Simulation summary

Calculations on the reaction O-Hf(NEt2)3* + H → O-Hf(NEt2)2* + HNEt2 (ligand's removal by a hydrogen atom; following O-H* + Hf(NEt2)4 → O-Hf(NEt2)3* + HNEt2; the grafted Hf is bonded to one O and one OH of the surface) on SiO2(101) surface (α-cristobalite) bearing 4.9 OH/nm² as single silanols (1.63 nm² cell) with transition-state theory on r²SCAN+rVV10 (remark: not checked against measurements; a lower path may exist) yield a log10(rate/s⁻¹) per free site from the gas at 1 Torr, 100 °C of 1.1, a log10(rate/s⁻¹) per free site from the gas at 1 Torr, 200 °C of 1.9, a log10(rate/s⁻¹) per free site from the gas at 1 Torr, 300 °C of 2.5, a log10(rate/s⁻¹) per free site from the gas at 1 Torr, 400 °C of 2.9 and a log10 k_IS→TS (k in s⁻¹, IS = start of the path) at 100 °C of 5.7.
Calculations on the etch step (*Ge)(*GeH)2Ge• + CH2F2(g) → (*Ge)(*GeH)2GeF + CH2F(g) (the dangling bond taking F from CH2F2) on Ge(110) surface with each topmost Ge atom bonded to one H atom (1.36 nm² cell) with transition-state theory on r²SCAN+rVV10 (remark: this method missed its lab check on barriers; semilocal DFT tends to lower or remove radicals' barriers) yield a log10(r/s⁻¹) for barrier crossing per vacant site from the gas at 1 Torr and 25 °C of -13.7, a log10(r/s⁻¹) for barrier crossing per vacant site from the gas at 1 Torr and 250 °C of -6.5, a log10(r/s⁻¹) for barrier crossing per vacant site from the gas at 1 Torr and 600 °C of -2.4, a common logarithm of the rate coefficient in s⁻¹ for crossing the barrier from the adsorbed state at 25 °C of -6.2 and a common logarithm of the rate coefficient in s⁻¹ for crossing the barrier from the adsorbed state at 250 °C of 1.9.
Calculations on the etch step F2(g) → F (on the site's neighbour Si) + F (on the site's own Si), with the surface's Si-Si parted (the first reaction of F2 near the Si-Si back bond of (*Si)(*SiH)SiF2; once the site has reacted with 1 HF) on Si(110), with one H on each top Si atom (1.25 nm² cell) with transition-state theory on HSE06-D3(BJ)//r²SCAN+rVV10 with a CCSD(T) cluster correction (remark: r2SCAN+rVV10 missed its lab check on barriers; another bond may react more easily; its electronic state is in doubt; the saddle may be that of another motion) yield a log10(r/s⁻¹) for barrier crossing per vacant site from the gas at 1 Torr and 25 °C of 4.2, a log10(r/s⁻¹) for barrier crossing per vacant site from the gas at 1 Torr and 250 °C of 4.1 and a log10(r/s⁻¹) for barrier crossing per vacant site from the gas at 1 Torr and 600 °C of 4.2.